{"formula": "Ta3WTi2C6", "sg": "P-1", "case": "neutral Ta-on-Ti antisite (Ta_Ti), 24 atoms per supercell", "xc": "DFT-r2SCAN", "average displacement of first-nearest-neighbor atoms away from the defect site [Å]": 0.014, "maximum atomic displacement in the host lattice [Å]": 0.119}
{"formula": "Mg2Sc3Ni3", "sg": "P63/mcm", "case": "neutral Sc-on-Mg antisite, 32-atom cell", "xc": "DFT-r2SCAN", "average displacement of first-nearest-neighbor atoms away from the defect site [Å]": -0.030, "maximum atomic displacement in the host lattice [Å]": 0.063}
{"formula": "LaAgSb2", "sg": "P4/nmm", "case": "neutral Sb vacancy (V_Sb) (8-fold site), 32 atoms per supercell", "xc": "DFT-r2SCAN", "average displacement of first-nearest-neighbor atoms away from the defect site [Å]": -0.015, "maximum atomic displacement in the host lattice [Å]": 0.050}
{"formula": "In2AlPSb2", "sg": "Cm", "case": "neutral Sb vacancy (V_Sb) (site 1 of 4), 36 atoms per supercell", "xc": "DFT-r2SCAN", "average displacement of first-nearest-neighbor atoms away from the defect site [Å]": -0.529, "maximum atomic displacement in the host lattice [Å]": 1.054}
{"formula": "BaMg2AgSi", "sg": "I4mm", "case": "neutral Si-on-Mg antisite (Si_Mg), 25 atoms per supercell", "xc": "DFT-r2SCAN", "average displacement of first-nearest-neighbor atoms away from the defect site [Å]": -0.070, "maximum atomic displacement in the host lattice [Å]": 0.187}
{"formula": "Zr5Ga2Sb", "sg": "Fmmm", "case": "neutral Zr-on-Ga antisite (Zr_Ga), 32 atoms per supercell", "xc": "DFT-r2SCAN", "average displacement of first-nearest-neighbor atoms away from the defect site [Å]": 0.066, "maximum atomic displacement in the host lattice [Å]": 0.209}
{"formula": "Y8SbAs3Te4", "sg": "R-3m", "case": "neutral Te vacancy (V_Te) (site 1 of 2), 32 atoms per supercell", "xc": "DFT-r2SCAN", "average displacement of first-nearest-neighbor atoms away from the defect site [Å]": -0.108, "maximum atomic displacement in the host lattice [Å]": 0.120}
{"formula": "Sn2In3AuS8", "sg": "R3m", "case": "neutral In vacancy, 28-atom cell", "xc": "DFT-r2SCAN", "average displacement of first-nearest-neighbor atoms away from the defect site [Å]": -0.035, "maximum atomic displacement in the host lattice [Å]": 1.029}
{"formula": "ordered In0.125Ga0.875P0.625As0.375", "sg": "Cm", "case": "neutral P vacancy (V_P) (site 5 of 5), 32 atoms per supercell", "xc": "DFT-r2SCAN", "average displacement of first-nearest-neighbor atoms away from the defect site [Å]": -0.120, "maximum atomic displacement in the host lattice [Å]": 0.478}
{"formula": "Ru4Al3B2", "sg": "P4/mmm", "case": "neutral Al vacancy (next to 8 Ru), 36-atom cell", "xc": "DFT-r2SCAN", "average displacement of first-nearest-neighbor atoms away from the defect site [Å]": -0.026, "maximum atomic displacement in the host lattice [Å]": 0.062}
{"formula": "NiCo2O4", "sg": "I4_1/amd", "case": "neutral Co-on-Ni antisite (Co_Ni), 28 atoms per supercell", "xc": "DFT-r2SCAN", "remark": "doubtful: the run may have ended in a false, metastable or unconverged electronic or spin state", "average displacement of first-nearest-neighbor atoms away from the defect site [Å]": -0.033, "maximum atomic displacement in the host lattice [Å]": 0.161}
{"formula": "Sc2CoSi2", "sg": "P4/mbm", "case": "neutral Si vacancy (V_Si), 30 atoms per supercell", "xc": "DFT-r2SCAN", "average displacement of first-nearest-neighbor atoms away from the defect site [Å]": -0.012, "maximum atomic displacement in the host lattice [Å]": 0.195}
{"formula": "Co5B2Si", "sg": "Fmmm", "case": "neutral B vacancy (V_B), 32 atoms per supercell", "xc": "DFT-r2SCAN", "average displacement of first-nearest-neighbor atoms away from the defect site [Å]": 0.007, "maximum atomic displacement in the host lattice [Å]": 0.049}
{"formula": "Ba8Pt3Pd2", "sg": "C2/m", "case": "neutral Pd vacancy (V_Pd), 26 atoms per supercell", "xc": "DFT-r2SCAN", "average displacement of first-nearest-neighbor atoms away from the defect site [Å]": 0.097, "maximum atomic displacement in the host lattice [Å]": 0.105}
{"formula": "NbWAl6", "sg": "C2/m", "case": "neutral Al vacancy (V_Al) (next to 8 Al, 3 Nb and 1 W), 24 atoms per supercell", "xc": "DFT-r2SCAN", "average displacement of first-nearest-neighbor atoms away from the defect site [Å]": -0.056, "maximum atomic displacement in the host lattice [Å]": 0.170}
{"formula": "Cd5ZnS5Te", "sg": "Cm", "case": "neutral S vacancy (site 3 of 5), 36-atom cell", "xc": "DFT-r2SCAN", "average displacement of first-nearest-neighbor atoms away from the defect site [Å]": -0.321, "maximum atomic displacement in the host lattice [Å]": 0.611}